Simulation summary

ωB97X-D3(BJ) predicts that the gas-phase protolysis Ir(Me-amd)(CO)₂ + HCl → IrCl(CO)₂ + HMe-amd (HMe-amd: N,N'-dimethylacetamidine, Me-amd: N,N'-dimethylacetamidinate) has a d(Ir-N) for the reacting bond of reactant 1 of 2.08 Å, a Mayer bond index for the Ir-N bond that reacts in the first reactant of 1.02, a Hirshfeld partial charge on the Ir atom of the first reactant of 0.06 e, a second reactant's reacting H–Cl bond length of 1.28 Å and a Mayer bond order of the second reactant's reacting hydrogen–chlorine bond of 0.99. ωB97X-D3(BJ) gives the product complex of the gas-phase ligand exchange Ir(Me-amd)(CO)2 + Zn(C2H5)2 → Ir(C2H5)(CO)2 + Zn(Me-amd)(C2H5) (singlet; Me-amd: N,N'-dimethylacetamidinate) a d(Ir–N) for the bond broken by the reaction of 2.09 Å, a Mayer bond order of the Ir–N bond broken in the reaction of 0.46, a d(Zn–C) for the bond broken by the reaction of 2.92 Å, a Mayer bond order of the Zn–C bond broken in the reaction of 0.10, a r_Ir–C (bond formed during the reaction) of 2.13 Å and a Mayer bond order for the iridium–carbon bond established in the course of the reaction of 0.79.